Computed values

ZrTaSi in P4/nmm, (100) surface, 7.6 Å film by HISS (remark: doubtful: it includes the strain energy of another functional's geometry) → E$_{surf}$ 2.77 J/m^2
Tl$_2$MnCl$_2$Br$_4$(101) in I4/mmm, 5.7 Å film by SevenNet-0 (machine-learned potential) → E$_{surf}$ 0.01 J/m^2
MgZrIrIn in F-43m, (110) surface, 6.9 Å film by r2SCAN meta-GGA → E$_{surf}$ 1.50 J/m^2
Ca3Mg2Al7 in C2/m, (100) surface, 13.8 Å film by PET-MAD-S 1.6 (machine-learned potential) → E$_{surf}$ 0.87 J/m^2
YAgSnTe$_3$(110) in P2$_1$/m, 7.6 Å film by HISS+SOC (remark: doubtful: it includes the strain energy of another functional's geometry) → E$_{surf}$ 0.27 J/m^2
NiCu(001) in C2/m, 15.4 Å film by DFT (PBEsol) → E$_{surf}$ 2.39 J/m^2
WPt$_3$Cu$_2$(110) in P4/mmm, 5.9 Å film by DFT (PBEsol) → E$_{surf}$ 2.51 J/m^2
SrMgAu$_2$Ge$_2$(11$\bar{2}$0) in P$\bar{3}$m1, 11.1 Å film by r2SCAN meta-GGA → E$_{surf}$ 0.88 J/m^2
tetragonal C2CrNb2W(110) in P4mm, 8.9 Å thick by DFT (PBEsol) → E$_{surf}$ 2.49 J/m^2
ScSbTe$_3$(010) in Pnma, 6.3 Å film by PET-OMat-S (machine-learned potential) → E$_{surf}$ 0.45 J/m^2
Co$_4$Pd$_3$(110) in Immm, 10.5 Å film by MACE-MPA-0 (machine-learned potential) → E$_{surf}$ 1.62 J/m^2
InGa$_3$Al$_2$N$_6$(100) in C2, 4.8 Å film by PET-OMAD-S (machine-learned potential) → E$_{surf}$ 2.07 J/m^2
AuAlS$_2$(001) in C2/c, 8.8 Å film by DFT (PBEsol) → E$_{surf}$ 0.40 J/m^2
BaCu2Si in Pmmn, (010) surface, 13.1 Å film by HSEsol+SOC (remark: doubtful: it includes the strain energy of another functional's geometry) → E$_{surf}$ 0.92 J/m^2
Ag$_2$CuSbSe$_4$(100) in I$\bar{4}$2m, 14.3 Å film by HSE06 hybrid DFT (remark: doubtful: it includes the strain energy of another functional's geometry) → E$_{surf}$ 0.50 J/m^2
CoPd in P-6m2, (11-20) surface, 6.6 Å film by r2SCAN meta-GGA → E$_{surf}$ 1.82 J/m^2
Pd$_5$NiGeSi$_2$(010) in Amm2, 22.5 Å film by HSE03 (remark: doubtful: it includes the strain energy of another functional's geometry) → E$_{surf}$ 1.44 J/m^2
LiNbO3-type LiReO$_3$(11$\bar{2}$0), 5.1 Å film by AM05 (remark: doubtful: it includes the strain energy of another functional's geometry) → E$_{surf}$ 1.27 J/m^2
VNbO$_4$(110) in C2/m, 3.7 Å film by HSE06 hybrid DFT → E$_{surf}$ 0.67 J/m^2
Ga$_4$BP$_5$(11$\bar{2}$0) in R3m, 5.6 Å film by PET-OMat-S (machine-learned potential) → E$_{surf}$ 0.61 J/m^2
NbNi$_2$(10$\bar{1}$0) in P6$_3$/mmc, 4.1 Å film by HSE03 (remark: doubtful: it includes the strain energy of another functional's geometry) → E$_{surf}$ 2.23 J/m^2
Pt$_2$NiCuAl$_6$(010) in Cm, 8.3 Å film by GAM (remark: doubtful: it includes the strain energy of another functional's geometry) → E$_{surf}$ 1.58 J/m^2
Ge$_5$Si$_4$C(11$\bar{2}$0) in R3m, 5.7 Å film by DFT (PBEsol) → E$_{surf}$ 0.78 J/m^2
Ni$_2$AuSn$_2$Sb$_2$(10$\bar{1}$1) in R$\bar{3}$m, 3.7 Å film by SevenNet-0 (machine-learned potential) → E$_{surf}$ 0.47 J/m^2
Sc$_2$Au$_3$Ag(110) in P4mm, 5.0 Å film by r2SCAN meta-GGA → E$_{surf}$ 1.16 J/m^2
MgNi2Sb in Fm-3m, (110) surface, 8.6 Å film by MACE-MPA-0 (machine-learned potential) → E$_{surf}$ 0.69 J/m^2
Al$_2$CO(110) in I$\bar{4}$2d, 7.8 Å film by rVV10 (remark: doubtful: it includes the strain energy of another functional's geometry) → E$_{surf}$ 2.10 J/m^2
ThZrTiO$_6$(010) in Cm, 3.9 Å film by HISS (remark: doubtful: it includes the strain energy of another functional's geometry) → E$_{surf}$ 0.94 J/m^2
Mg$_2$Cu(010) in Fddd, 8.9 Å film by BEEF-vdW (remark: doubtful: it includes the strain energy of another functional's geometry) → E$_{surf}$ 1.01 J/m^2
TaNb$_2$Si$_6$(001) in C222, 13.1 Å film by WC (remark: doubtful: it includes the strain energy of another functional's geometry) → E$_{surf}$ 2.52 J/m^2
YAu4Sn in P4/mmm, (101) surface, 13.5 Å film by r²SCAN+SOC (remark: doubtful: it includes the strain energy of another functional's geometry) → E$_{surf}$ 1.06 J/m^2
ZnAl$_3$(110) in P4/mmm, 6.0 Å film by rMS-RPBEl (remark: doubtful: it includes the strain energy of another functional's geometry) → E$_{surf}$ 1.00 J/m^2